First-principles data

Task: estimate the r2SCAN result for the point defect Pb_Si in ThSi2-type YSi2 (sublattice concentration 1/20).
Answer: electronic density of states near the Fermi level (within about 0.4 eV) 0.382 states/eV per atom

Q: What does r2SCAN give for the point defect Si_Ga (4-fold site) in orthorhombic Ca2TaIr4Ga3 (C222) (sublattice concentration 1/9)?
A: The electronic density of states near the Fermi level (within about 0.4 eV) is 0.462 states/eV per atom.

Q: What does optPBE-vdW give for Si substituting for Ga (4-fold site) in Ba2Au4ZnGa3 (C222) (1 in 9)?
A: The electronic density of states near the Fermi level (within about 0.4 eV) is 0.497 states/eV per atom.

Task: estimate the PBEsol result for the point defect v_Ru^{×} (site 2 of 5) in monoclinic CrRu5 (Cm) (36-atom simulation cell).
Answer: electronic density of states near the Fermi level (within about 0.4 eV) 0.946 states/eV per atom